Simulation summary

compound	symmetry	theory	ΔEf [eV/atom]
ThPd	Pnma, No. 62	r²SCAN	-0.77
Cr4Sn3AsP8O32	Cm, No. 8	r2SCAN+U	-2.22
ScNiCu	Imma	r²SCAN	-0.35
Li2MnSiS4	I-4, No. 82	r²SCAN	-1.20
Pr12Ni6In	Im-3, No. 204	r²SCAN	-0.26
Ba2V2O5	P4/mmm, No. 123	r²SCAN	-2.77
Zr5Ga3	I4/mcm	r²SCAN	-0.59
RbGdPdO3	C2/m	r2SCAN+rVV10	-2.20
Cs2GaF5	Pnma, No. 62	r2SCAN+rVV10	-3.11
TlHo3Te2	Immm, No. 71	r2SCAN+rVV10	-1.23
MnV2O5	Cmcm, No. 63	r2SCAN+U	-2.37
HfZr4O	C2/c, No. 15	r²SCAN	-1.00